compound  system  functional  remark  result
polar o-phase (Pca21) HfO$_{2}$ (011) film with 4 layers of metal ions and vacuum on both sides  polar c axis, bare surfaces  one-shot HSE06 on r²SCAN+rVV10 orbitals and geometries  not checked against measurements; includes the effect of the field from its faces' net charge; it may have no barrier to the lower form; only metastable  slab energy in excess of the bulk crystal divided by the total area of both surfaces 1.718 J/m2; ΔE$_{tot}$ w.r.t. the bulk P21/c phase 1067.7 meV per cation
slab model of the tetragonal ZrO$_{2}$ (001) surface (P42/nmc, free-standing, 4 cation layers)  Miller indices referred to a 3.6 × 3.6 × 5.2 Å cell, 2 H$_{2}$O adsorbed per 26 Å² surface cell on each side  one-shot HSE06 on r²SCAN+rVV10 orbitals and geometries  not checked against measurements; the film left that phase as it relaxed, and what it became depends on the search  surface excess energy per unit area relative to the parent crystal and gaseous H$_{2}$O at 0 K, averaged over both sides -0.067 J/m2; total energy referenced to the bulk monoclinic (P21/c) crystal and isolated H$_{2}$O molecules at T = 0 K 69.4 meV per cation
slab model of the tetragonal Hf$_{0.5}$Zr$_{0.5}$O$_{2}$ (110) surface (P42/nmc, free-standing, 2 cation layers)  indexed with a = 3.6 Å, b = 3.6 Å, c = 5.2 Å, Hf and Zr on alternating planes, each surface with 2 × (2 F in place of one O) per 26 Å²  LDA on r²SCAN+rVV10 geometries  not checked against measurements; the film left that phase as it relaxed, and what it became depends on the search  area-normalized excess energy ΔE/2A (average of both faces, relative to the crystal and free HF and H$_{2}$O at 0 K) -1.558 J/m2; formation energy relative to bulk monoclinic P21/c and gas-phase HF and H$_{2}$O at 0 K -1190.6 meV per cation; magnitude of the vacuum potential step across the slab 0.00 eV